Simulation summary

| Formula | Symmetry | System | Method | Result |
|---|---|---|---|---|
| ZnIn2SnO6 | R3 | +1.2% uniaxial strain along [0001] | DFT-PBEsol | energy relative to the unstrained cell 0.854 meV/atom; uniaxial stress, positive in tension 1.899 GPa |
| Ga₂Al₂As₃Sb | C2 | -3% biaxial strain in the (001) plane | optB86b-vdW | energy relative to the unstrained cell 17.05 meV/atom; mean in-plane stress, positive in tension -3.756 GPa |
| gallium(III) arsenide | P4₂/mnm | +3.6% biaxial strain in the (001) plane | DFT (LDA) | energy relative to the unstrained cell 23.88 meV/atom; mean in-plane stress, positive in tension 4.253 GPa |
| lead(II) telluride | P6₃/mmc | -2.4% biaxial strain in the (11-20) plane | rev-vdW-DF2 | energy relative to the unstrained cell 6.829 meV/atom; mean in-plane stress, positive in tension -1.174 GPa |
| Mg₅Se₂Te₃ | I4̄m2 | +1.6% uniaxial strain along [001] | DFT-PBEsol | energy relative to the unstrained cell 0.440 meV/atom; uniaxial stress, positive in tension 0.300 GPa |
| Ga3Al3TeSe2S3 | P31m | -1% biaxial strain in the (0001) plane | PET-OMat-S+D3(BJ) (machine-learned potential) | energy relative to the unstrained cell 1.848 meV/atom; mean in-plane stress, positive in tension -1.237 GPa |
| SrAsH | P2₁/m | +1.6% biaxial strain in the (010) plane, other dimensions held | LAK | energy relative to the unstrained cell 2.929 meV/atom; mean in-plane stress, positive in tension 1.248 GPa |
| Cu₂Bi₂O₂SSe | P4mm | -2.4% uniaxial strain along [001] | r²SCAN+D3(BJ) | energy relative to the unstrained cell 2.234 meV/atom; uniaxial stress, positive in tension -1.795 GPa |
| In₂GaNSb₂ | P3m1 | +1.5% biaxial strain in the (11-20) plane | PET-OMat-S (machine-learned potential) | energy relative to the unstrained cell 2.771 meV/atom; mean in-plane stress, positive in tension 1.062 GPa |
| BNbO₄ | F4̄3m | +1% biaxial strain in the (001) plane | DFT-PBEsol | energy relative to the unstrained cell 1.318 meV/atom; mean in-plane stress, positive in tension 1.155 GPa |
| BaSrCuO₂Se | I4/mmm | +0.5% biaxial strain in the (001) plane | PET-MAD-S 1.6 (machine-learned potential) | energy relative to the unstrained cell 0.611 meV/atom; mean in-plane stress, positive in tension 1.026 GPa |
| TaNbBi2 | Pmm2 | +1% biaxial strain in the (010) plane | rev-vdW-DF2 | energy relative to the unstrained cell 1.273 meV/atom; mean in-plane stress, positive in tension 0.768 GPa |
| Zn2PN3 | Cmc21 | -2% uniaxial strain along [100] | DFT-PBEsol | energy relative to the unstrained cell 3.590 meV/atom; uniaxial stress, positive in tension -5.534 GPa |
| Nb₄N₅ | I4/m | +0.75% uniaxial strain along [100] | MACE-MPA-0 (machine-learned potential) | energy relative to the unstrained cell 0.487 meV/atom; uniaxial stress, positive in tension 1.858 GPa |
| AgHg2GaS4 | I-42m | -1% biaxial strain in the (001) plane | DFT (LDA) | energy relative to the unstrained cell 0.799 meV/atom; mean in-plane stress, positive in tension -0.563 GPa |
| OsRuFe₂P₈ | C2/m | +2% uniaxial strain along [001] | SevenNet-0+D3(BJ) (machine-learned potential) | energy relative to the unstrained cell 3.620 meV/atom; uniaxial stress, positive in tension 4.623 GPa |